Calculated properties

| Crystal | Space group | System | Theory | Remark | Surface energy γ [J/m2] |
|---|---|---|---|---|---|
| (11-20) S1 Sc2 Se1 surface | R3m | slab thickness = 7.3 Å | r2SCAN | - | 1.2 |
| Cu5Si | P-62m | (10-10) surface, 3.8 Å film | PET-OMAD-S (machine-learned potential) | - | 1.8 |
| Ta2Nb2CrN5 | I4mm | (110) surface, 8.6 Å film | r2SCAN | not the ground state | 1.4 |
| titanium iridium cobalt germanide TiIrCoGe | I-4m2 | (100) surface plane, slab thickness = 3.8 Å | HISS | doubtful: it includes the strain energy of another functional's geometry | 2.4 |
| LaAgZn2 | Fm-3m | (110) surface, 4.8 Å film | r2SCAN | - | 0.8 |
| Ag3Al5 intermetallic | P4/mmm | (110) surface plane, slab thickness = 4.0 Å | EAM (force field) | - | 1.0 |
| platinum germanide Pt8Ge | I4/mmm | (001) surface plane, slab thickness = 4.0 Å | PBEsol | - | 2.0 |
| scandium platinum aluminum germanide Sc2Pt4AlGe | Amm2 | (010) surface plane, slab thickness = 3.5 Å | r²SCAN+SOC | doubtful: it includes the strain energy of another functional's geometry | 1.5 |